First-principles data

crystal  space group  case  theory  remark  result
KBe₂BO₃F₂  No. 155  nitrogen-on-oxygen substitution (N_O), 1 out of 12  DFT-r2SCAN  -  M_tot per cell 1 Bohr magnetons; maximum local spin moment 0.423 Bohr magnetons
CuFeTi₂O₆  No. 146  tantalum-on-titanium substitution (Ta_Ti) (site 2 of 2), 1 out of 8  DFT-PBE  -  M_tot per cell 19 Bohr magnetons; maximum local spin moment 3.790 Bohr magnetons
TiO2(B)  C2/m  N substituting for O (site 3 of 4), 6.25% N  DFT-r2SCAN  -  M_tot per cell 1 Bohr magnetons; maximum local spin moment 0.588 Bohr magnetons
MnFe₂O₄  No. 141  tin-on-iron substitution (Sn_Fe), 1 out of 8  DFT-r2SCAN  -  M_tot per cell 14 Bohr magnetons; maximum local spin moment 4.252 Bohr magnetons
ordered Mg₀.₅Cd₀.₅In₂S₄  No. 216  zinc-on-indium substitution (Zn_In), dopant: Zn, 12.5%  DFT-PBE  -  M_tot per cell 0.994 Bohr magnetons; maximum local spin moment 0.091 Bohr magnetons
BeY₃PS₄  No. 215  silicon-on-phosphorus substitution (Si_P), 1 out of 4  DFT-PBE  -  M_tot per cell 1 Bohr magnetons; maximum local spin moment 0.127 Bohr magnetons
HfZr3O8  Amm2  Nb substituting for Zr (site 2 of 2), 1 in 6  LAK  -  M_tot per cell 1 Bohr magnetons; maximum local spin moment 0.776 Bohr magnetons
MgSiAs₂O₈  No. 38  neutral arsenic-site vacancy (V_As) (site 1 of 2), periodic cell with 24 atoms  optB88-vdW  -  M_tot per cell 3 Bohr magnetons; maximum local spin moment 0.769 Bohr magnetons
rhombohedral BiFeO₃  No. 161  neutral bismuth-site vacancy (V_Bi), periodic cell with 30 atoms  DFT-PBEsol  -  M_tot per cell 0.998 Bohr magnetons; maximum local spin moment 3.588 Bohr magnetons
benitoite (BaTiSi₃O₉)  -  neutral interstitial lithium (Liᵢ), periodic cell with 28 atoms  WC  -  M_tot per cell 1 Bohr magnetons; maximum local spin moment 0.658 Bohr magnetons
Hf₂ZrS₃Se₃  No. 156  niobium-on-hafnium substitution (Nb_Hf) (site 2 of 2), dopant: Nb, 12.5%  SCAN  -  M_tot per cell 1 Bohr magnetons; maximum local spin moment 0.667 Bohr magnetons
W4S7Se  P3m1  Sb substituting for Se, 1 in 4  DFT (LDA)  doubtful: the moment doesn't fit the electron count, so bands are partly filled on this k-mesh  M_tot per cell 0.509 Bohr magnetons; maximum local spin moment 0.103 Bohr magnetons
ordered W₀.₇₅Mo₀.₂₅S₂  No. 44  antimony-on-molybdenum substitution (Sb_Mo), 1 out of 4  r2SCAN+rVV10  doubtful: the moment doesn't fit the electron count, so bands are partly filled on this k-mesh  M_tot per cell 0.779 Bohr magnetons; maximum local spin moment 0.096 Bohr magnetons
HfTi2VO8  Pm  neutral Hf-on-Ti antisite (site 2 of 2), 24-atom cell  r2SCAN+D3(BJ)  -  M_tot per cell 2 Bohr magnetons; maximum local spin moment 0.794 Bohr magnetons
ordered Si₀.₅Ge₀.₅  No. 156  neutral silicon-site vacancy (V_Si) (site 2 of 6), periodic cell with 48 atoms  BLYP  doubtful  M_tot per cell 0.294 Bohr magnetons; maximum local spin moment 0.062 Bohr magnetons
ordered W₀.₅Mo₀.₅S₁.₇₅Te₀.₂₅  No. 156  antimony-on-tungsten substitution (Sb_W) (next to 6 S), 1 out of 6  LAK  doubtful  M_tot per cell 0.076 Bohr magnetons; maximum local spin moment 0.034 Bohr magnetons
B-Ta₂O₅  -  nitrogen-on-oxygen substitution (N_O) (site 1 of 3), dopant: N, 10%  vdW-DF-cx  -  M_tot per cell 1 Bohr magnetons; maximum local spin moment 0.630 Bohr magnetons
YAlO₃  No. 155  zinc-on-aluminum substitution (Zn_Al), 1 out of 8  r2SCAN+D3(BJ)  -  M_tot per cell 0.999 Bohr magnetons; maximum local spin moment 0.103 Bohr magnetons
Sc₂InN₃  No. 139  neutral scandium-site vacancy (V_Sc), periodic cell with 30 atoms  DFT-PBEsol  doubtful: the moment doesn't fit the electron count, so bands are partly filled on this k-mesh  M_tot per cell 1.91 Bohr magnetons; maximum local spin moment 0.169 Bohr magnetons
ordered Mg₀.₄Zn₀.₆O  No. 166  copper-on-zinc substitution (Cu_Zn) (site 2 of 2), 1 out of 12  DFT-PBE  -  M_tot per cell 1.001 Bohr magnetons; maximum local spin moment 0.565 Bohr magnetons
BaSr2Ti3O9  P-3m1  Cl substituting for O (site 2 of 2), 1 in 18  TPSS  doubtful  M_tot per cell 0.000 Bohr magnetons; maximum local spin moment 0.000 Bohr magnetons
AlBN₂  -  carbon-on-nitrogen substitution (C_N) (next to 2 B) in a sheet, 1 out of 16  optB88-vdW  doubtful  M_tot per cell 1 Bohr magnetons
ordered Ge₁.₅Si₁.₅N₄  No. 146  neutral nitrogen-site vacancy (V_N) (next to 3 Si), periodic cell with 28 atoms  DFT-PBE  -  M_tot per cell 1 Bohr magnetons; maximum local spin moment 0.099 Bohr magnetons
Sc₂Ge₂Te₅  No. 164  bromine-on-tellurium substitution (Br_Te) (next to 6 Ge), 1 out of 20  rev-vdW-DF2  doubtful  M_tot per cell 0.265 Bohr magnetons; maximum local spin moment 0.012 Bohr magnetons
ordered Ta₀.₅Nb₀.₅As₀.₅P₀.₅  No. 8  neutral arsenic on the niobium site (As_Nb) (next to 2 As and 4 P), periodic cell with 36 atoms  DFT-PBE  doubtful: the moment doesn't fit the electron count, so bands are partly filled on this k-mesh  M_tot per cell 0.556 Bohr magnetons; maximum local spin moment 0.166 Bohr magnetons
BiInO₃  No. 155  neutral indium-site vacancy (V_In), periodic cell with 30 atoms  HSE03  doubtful  M_tot per cell 0.500 Bohr magnetons; maximum local spin moment 0.074 Bohr magnetons
tsumoite (BiTe)  -  neutral bismuth-site vacancy (V_Bi) (site 1 of 3), periodic cell with 36 atoms  DFT (LDA)  doubtful  M_tot per cell 0.008 Bohr magnetons; maximum local spin moment 0.002 Bohr magnetons
Zn6STe5  P-4m2  neutral Zn interstitial, 24-atom cell  DFT-HSE06  doubtful  M_tot per cell 0.208 Bohr magnetons; maximum local spin moment 0.018 Bohr magnetons
Mg₂OsH₆  No. 225  sodium-on-magnesium substitution (Na_Mg), 1 out of 16  DFT-r2SCAN  -  M_tot per cell 1 Bohr magnetons; maximum local spin moment 0.201 Bohr magnetons
Cu2O  Pn-3m  Hg substituting for Cu, 1 in 16  PBE+U  doubtful  M_tot per cell 0.405 Bohr magnetons; maximum local spin moment 0.060 Bohr magnetons
ordered Hf₀.₅Zr₀.₂₅Ti₀.₂₅O₂  No. 6  neutral hafnium-site vacancy (V_Hf) (site 1 of 2), periodic cell with 24 atoms  r2SCAN+D3(BJ)-ATM  -  M_tot per cell 4 Bohr magnetons; maximum local spin moment 0.776 Bohr magnetons
GaP  -  neutral interstitial hydrogen (Hᵢ), periodic cell with 32 atoms  PW91  -  M_tot per cell 0.917 Bohr magnetons; maximum local spin moment 0.107 Bohr magnetons